Simulation summary

N on O's site near the interface of SiO2 on the polar faces of Al0.25Ga0.75N, 5.5 Å into the amorphous SiO2 from interface 2, the N face, (000-1), of Al0.25Ga0.75N against SiO2, at a site bonded to 2 Si / TASK (remark: one site in one model; not converged with the cell's size; an unsure charge correction; the same calculation in HSE06 missed its lab check) / effective correlation energy U (negative for negative-U behavior), charge state +2 1.24 eV
V_N near the Al2O3/Al0.25Ga0.75N(0001) interface, 0.9 Å into Al0.25Ga0.75N from interface 2, N-polarity (000-1) face of Al0.25Ga0.75N touching Al2O3, 1 bonds to Al and 3 to Ga / HISS (remark: one site in one model; the same calculation in HSE06 missed its lab check) / effective correlation energy U (negative for negative-U behavior), charge state +1 2.72 eV / effective correlation energy U (negative for negative-U behavior), charge state 0 0.41 eV